DFT results

We ran r2SCAN + Boltzmann transport with a constant mean free path on tetragonal Ga₃Rh [P4₂/mnm] (r2SCAN structure) (remark: this method missed its lab check; the bands' parts of the mean Hall coefficient nearly cancel, so unequal scattering could change even its sign) and found that its apparent Hall density at T = 295 K based on the magnitude of the average RH is 1.85 ×10²² cm⁻³ and its Hall mobility at 295 K divided by the mean free path in nm is 0.563 cm2/V·s. We ran HSE06 + Boltzmann transport with a constant mean free path on SrPdIn4 [Cmcm] (r2SCAN structure, axes a < c < b) (remark: the same calculation in r2SCAN missed its lab check) and found that its apparent Hall density at T = 295 K based on the magnitude of the average RH is 4.72 ×10²² cm⁻³ and its Hall mobility at 295 K divided by the mean free path in nm is 0.779 cm2/V·s. We ran r2SCAN+SOC + Boltzmann transport with a constant mean free path on SrPtAs [P63/mmc] (r2SCAN structure) (remark: the same calculation in r2SCAN missed its lab check; so anisotropic that a polycrystal's value can lie far from the mean) and found that its apparent Hall density at T = 295 K based on the magnitude of the average RH is 0.864 ×10²² cm⁻³ and its Hall mobility at 295 K divided by the mean free path in nm is 4.62 cm2/V·s. We ran r2SCAN+SOC + Boltzmann transport with a constant mean free path on tetragonal ZnPd₅P [P4/mmm] (r2SCAN structure) (remark: the same calculation in r2SCAN missed its lab check) and found that its apparent Hall density at T = 295 K based on the magnitude of the average RH is 2.70 ×10²² cm⁻³ and its Hall mobility at 295 K divided by the mean free path in nm is 1.50 cm2/V·s. When B19 IrMo (r2SCAN structure, axes b < a < c) is calculated with LAK + Boltzmann transport with a constant mean free path (remark: the same calculation in r2SCAN missed its lab check), the apparent Hall density at T = 295 K based on the magnitude of the average RH is 4.56 ×10²² cm⁻³ and the Hall mobility at 295 K divided by the mean free path in nm is 1.98 cm2/V·s. When tetragonal PdSe [P4₂/m] (r2SCAN structure) is calculated with r2SCAN+SOC + Boltzmann transport with a constant mean free path (remark: the same calculation in r2SCAN missed its lab check; its Fermi surface is small, so slight doping could change this greatly; it has a gap, or nearly one, in some functional, so may be no metal), the apparent Hall density at T = 295 K based on the magnitude of the average RH is 0.221 ×10²² cm⁻³ and the Hall mobility at 295 K divided by the mean free path in nm is 0.620 cm2/V·s. We ran HSE06 + Boltzmann transport with a constant mean free path on Bi3Se4 [R-3m] (r2SCAN structure) (remark: the same calculation in r2SCAN missed its lab check; without dispersion, so weakly bound layers or chains may lie too far apart; so anisotropic that a polycrystal's value can lie far from the mean) and found that its apparent Hall density at T = 295 K based on the magnitude of the average RH is 1.61 ×10²² cm⁻³ and its Hall mobility at 295 K divided by the mean free path in nm is 1.13 cm2/V·s. We ran PBEsol + Boltzmann transport with a constant mean free path on half-Heusler MgAuSn [F-43m] (r2SCAN structure) (remark: the same calculation in r2SCAN missed its lab check) and found that its apparent Hall density at T = 295 K based on the magnitude of the average RH is 2.79 ×10²² cm⁻³ and its Hall mobility at 295 K divided by the mean free path in nm is 1.85 cm2/V·s. We ran r2SCAN + Boltzmann transport with a constant mean free path on hexagonal AlPdY (r2SCAN structure) (remark: this method missed its lab check; may not be converged; the bands' parts of the mean Hall coefficient nearly cancel, so unequal scattering could change even its sign; so anisotropic that a polycrystal's value can lie far from the mean) and found that its apparent Hall density at T = 295 K based on the magnitude of the average RH is 12.2 ×10²² cm⁻³ and its Hall mobility at 295 K divided by the mean free path in nm is 0.391 cm2/V·s. When cubic Al₄Pt₁₃Y₆ [Im3̄m] (r2SCAN structure) is calculated with r2SCAN + Boltzmann transport with a constant mean free path (remark: this method missed its lab check), the apparent Hall density at T = 295 K based on the magnitude of the average RH is 1.30 ×10²² cm⁻³ and the Hall mobility at 295 K divided by the mean free path in nm is 1.64 cm2/V·s. When ScIr3B [Pm-3m] (r2SCAN structure) is calculated with PBEsol + Boltzmann transport with a constant mean free path (remark: the same calculation in r2SCAN missed its lab check), the apparent Hall density at T = 295 K based on the magnitude of the average RH is 13.5 ×10²² cm⁻³ and the Hall mobility at 295 K divided by the mean free path in nm is 0.334 cm2/V·s. We ran LAK + Boltzmann transport with a constant mean free path on CaPtCd [Pnma] (r2SCAN structure, axes b < a < c) (remark: the same calculation in r2SCAN missed its lab check) and found that its apparent Hall density at T = 295 K based on the magnitude of the average RH is 4.02 ×10²² cm⁻³ and its Hall mobility at 295 K divided by the mean free path in nm is 0.875 cm2/V·s. When orthorhombic PdYGe [Imm2] (r2SCAN structure, axes a < c < b) is calculated with r2SCAN + Boltzmann transport with a constant mean free path (remark: this method missed its lab check; so anisotropic that a polycrystal's value can lie far from the mean), the apparent Hall density at T = 295 K based on the magnitude of the average RH is 1.26 ×10²² cm⁻³ and the Hall mobility at 295 K divided by the mean free path in nm is 1.89 cm2/V·s. When tetragonal Ga₈CoY₂ [P4/mmm] (r2SCAN structure) is calculated with r2SCAN + Boltzmann transport with a constant mean free path (remark: this method missed its lab check; so anisotropic that a polycrystal's value can lie far from the mean), the apparent Hall density at T = 295 K based on the magnitude of the average RH is 2.25 ×10²² cm⁻³ and the Hall mobility at 295 K divided by the mean free path in nm is 1.93 cm2/V·s. When trigonal Al₁₃Ba₇ [P3̄m1] (r2SCAN structure) is calculated with HSE06 + Boltzmann transport with a constant mean free path (remark: the same calculation in r2SCAN missed its lab check; so anisotropic that a polycrystal's value can lie far from the mean), the apparent Hall density at T = 295 K based on the magnitude of the average RH is 1.19 ×10²² cm⁻³ and the Hall mobility at 295 K divided by the mean free path in nm is 1.52 cm2/V·s. When orthorhombic PtScGe [Pnma] (r2SCAN structure, axes b < a < c) is calculated with r2SCAN + Boltzmann transport with a constant mean free path (remark: this method missed its lab check; so anisotropic that a polycrystal's value can lie far from the mean), the apparent Hall density at T = 295 K based on the magnitude of the average RH is 2.48 ×10²² cm⁻³ and the Hall mobility at 295 K divided by the mean free path in nm is 1.43 cm2/V·s. When NaSnS2 [R-3m] (r2SCAN structure) is calculated with r2SCAN+SOC + Boltzmann transport with a constant mean free path (remark: the same calculation in r2SCAN missed its lab check; the lattice has imaginary phonons at 295 K in one or more functionals; so anisotropic that a polycrystal's value can lie far from the mean), the apparent Hall density at T = 295 K based on the magnitude of the average RH is 6.30 ×10²² cm⁻³ and the Hall mobility at 295 K divided by the mean free path in nm is 0.481 cm2/V·s. When L12 AgPt₃ [Pm3̄m] (r2SCAN structure) is calculated with LAK + Boltzmann transport with a constant mean free path (remark: the same calculation in r2SCAN missed its lab check), the apparent Hall density at T = 295 K based on the magnitude of the average RH is 7.60 ×10²² cm⁻³ and the Hall mobility at 295 K divided by the mean free path in nm is 1.15 cm2/V·s. When tetragonal InCuPt₂ [P4/mmm] (r2SCAN structure) is calculated with r2SCAN+SOC + Boltzmann transport with a constant mean free path (remark: the same calculation in r2SCAN missed its lab check), the apparent Hall density at T = 295 K based on the magnitude of the average RH is 1.76 ×10²² cm⁻³ and the Hall mobility at 295 K divided by the mean free path in nm is 2.24 cm2/V·s. When β-Ni₃Sb [Fm3̄m] (r2SCAN structure) is calculated with PBEsol + Boltzmann transport with a constant mean free path (remark: the same calculation in r2SCAN missed its lab check; the lattice has imaginary phonons at 295 K in one or more functionals), the apparent Hall density at T = 295 K based on the magnitude of the average RH is 52.3 ×10²² cm⁻³ and the Hall mobility at 295 K divided by the mean free path in nm is 0.176 cm2/V·s. We ran LAK + Boltzmann transport with a constant mean free path on orthorhombic Bi₃Ba₂ [Immm] (r2SCAN structure, axes a < b < c) (remark: the same calculation in r2SCAN missed its lab check; without dispersion, so weakly bound layers or chains may lie too far apart; so anisotropic that a polycrystal's value can lie far from the mean) and found that its apparent Hall density at T = 295 K based on the magnitude of the average RH is 0.468 ×10²² cm⁻³ and its Hall mobility at 295 K divided by the mean free path in nm is 5.00 cm2/V·s. We ran PBEsol + Boltzmann transport with a constant mean free path on SrRu2P2 [I4/mmm] (r2SCAN structure) (remark: the same calculation in r2SCAN missed its lab check) and found that its apparent Hall density at T = 295 K based on the magnitude of the average RH is 4.21 ×10²² cm⁻³ and its Hall mobility at 295 K divided by the mean free path in nm is 0.725 cm2/V·s. When tetragonal InCa [I4/mmm] (r2SCAN structure) is calculated with LAK + Boltzmann transport with a constant mean free path (remark: the same calculation in r2SCAN missed its lab check; so anisotropic that a polycrystal's value can lie far from the mean), the apparent Hall density at T = 295 K based on the magnitude of the average RH is 2.01 ×10²² cm⁻³ and the Hall mobility at 295 K divided by the mean free path in nm is 1.49 cm2/V·s. We ran LAK + Boltzmann transport with a constant mean free path on fcc NbH₂ (r2SCAN structure) (remark: the same calculation in r2SCAN missed its lab check) and found that its apparent Hall density at T = 295 K based on the magnitude of the average RH is 4.66 ×10²² cm⁻³ and its Hall mobility at 295 K divided by the mean free path in nm is 1.66 cm2/V·s. We ran HSE06 + Boltzmann transport with a constant mean free path on tetragonal Cu₂SrSi₂ [I4/mmm] (r2SCAN structure) (remark: the same calculation in r2SCAN missed its lab check) and found that its apparent Hall density at T = 295 K based on the magnitude of the average RH is 20.0 ×10²² cm⁻³ and its Hall mobility at 295 K divided by the mean free path in nm is 0.250 cm2/V·s. When tetragonal RhLi₄H₅ [I4/mmm] (r2SCAN structure) is calculated with LAK + Boltzmann transport with a constant mean free path (remark: the same calculation in r2SCAN missed its lab check), the apparent Hall density at T = 295 K based on the magnitude of the average RH is 2.99 ×10²² cm⁻³ and the Hall mobility at 295 K divided by the mean free path in nm is 1.15 cm2/V·s. When ReGe2 [C2/m] (r2SCAN structure, axes b < c < a) is calculated with HSE06 + Boltzmann transport with a constant mean free path (remark: the same calculation in r2SCAN missed its lab check; so anisotropic that a polycrystal's value can lie far from the mean), the apparent Hall density at T = 295 K based on the magnitude of the average RH is 0.947 ×10²² cm⁻³ and the Hall mobility at 295 K divided by the mean free path in nm is 1.23 cm2/V·s. When C14 Os₂Sc (r2SCAN structure) is calculated with LAK + Boltzmann transport with a constant mean free path (remark: the same calculation in r2SCAN missed its lab check; so anisotropic that a polycrystal's value can lie far from the mean), the apparent Hall density at T = 295 K based on the magnitude of the average RH is 3.76 ×10²² cm⁻³ and the Hall mobility at 295 K divided by the mean free path in nm is 1.52 cm2/V·s. We ran PBEsol + Boltzmann transport with a constant mean free path on Ti2P [P-62m] (r2SCAN structure) (remark: the same calculation in r2SCAN missed its lab check) and found that its apparent Hall density at T = 295 K based on the magnitude of the average RH is 1.85 ×10²² cm⁻³ and its Hall mobility at 295 K divided by the mean free path in nm is 1.62 cm2/V·s. When YCu [Pm-3m] (r2SCAN structure) is calculated with HSE06 + Boltzmann transport with a constant mean free path (remark: the same calculation in r2SCAN missed its lab check), the apparent Hall density at T = 295 K based on the magnitude of the average RH is 5.25 ×10²² cm⁻³ and the Hall mobility at 295 K divided by the mean free path in nm is 1.04 cm2/V·s. We ran r2SCAN + Boltzmann transport with a constant mean free path on hexagonal PbHgSr [P6₃mc] (r2SCAN structure) (remark: this method missed its lab check) and found that its apparent Hall density at T = 295 K based on the magnitude of the average RH is 0.0818 ×10²² cm⁻³ and its Hall mobility at 295 K divided by the mean free path in nm is 8.71 cm2/V·s. When trigonal Al₂LaGe₂ [P3̄m1] (r2SCAN structure) is calculated with LAK + Boltzmann transport with a constant mean free path (remark: the same calculation in r2SCAN missed its lab check; so anisotropic that a polycrystal's value can lie far from the mean), the apparent Hall density at T = 295 K based on the magnitude of the average RH is 1.48 ×10²² cm⁻³ and the Hall mobility at 295 K divided by the mean free path in nm is 2.24 cm2/V·s.